Computed values

Cl-modified H-Si(111) (originally one H on each top Si, 0.9 Cl/nm² in place of H), recoil ejection of Cl from the surface, kick along the outward normal to the Cl atom, which has 1 Cl-Si bond to the surface and is outermost, 1.15 nm² cell at 0 K
functional: r2SCAN
remark: Bader's method divides the host's own bonds unreliably
pre-recoil average Bader net charge of the silicon atoms bonded to it: 0.46 e

Si0.5Ge0.5(100)-(2×1), with one H on each dimer atom, then modified (H replaced by F: 0.8 per nm²), recoil ejection of F from the surface, kick along the outward normal to the F atom, which has 1 F-Si bond to the surface and lies 0.06 Å below the highest atom, 1.22 nm² cell at 0 K
functional: r2SCAN
remark: Bader's method divides the host's own bonds unreliably
pre-recoil average Bader net charge of the silicon atoms bonded to it: 0.84 e